{"formula": "Tm4O4(BO3)Cl", "sg": "P21/c", "case": "Cl on the O site (Cl_O), 4e position (0.18, 0.12, 0.28), grown under conditions most conducive to this defect", "xc": "r2SCAN with HSE06 band edges", "formation energy with Fermi level in mid gap [eV]": 1.50}
{"formula": "TmAgSe2", "sg": "P212121", "case": "Se vacancy (V_Se), lattice site 4a (0.23 0.58 0.73), growth environment most favourable for its incorporation", "xc": "r2SCAN with HSE06 band edges", "remark": "further charges may be stable", "formation energy with Fermi level in mid gap [eV]": 2.47}